DFT results

At the DFT-r2SCAN level, Rh5CuGa4 (space group P4/mmm, #123) shows a worst-axis ρ0λ of 24.8 ×10⁻¹⁶ Ω m². According to DFT-r2SCAN, Ba2Au3InGe4 (space group P-4m2, #115) has a CIELAB lightness L* of 77, an a* (CIELAB colour) of -1, a color parameter b* of 3 and a colour coordinate C* (CIELAB) of 3. According to DFT-r2SCAN, MoFeIr6 (space group P4/mmm, #123) has a magnetization M of 0.00 Bohr magnetons per atom. At the DFT-r2SCAN level, AcOBr (space group P4/nmm) shows a bulk/shear modulus ratio of 1.76, a vl of 3.56 km/s, a shear-wave speed cs of 2.02 km/s, an average elastic wave velocity vm of 2.25 km/s, a TD of 234 K and a minimum lattice thermal conductivity of 0.52 W/mK.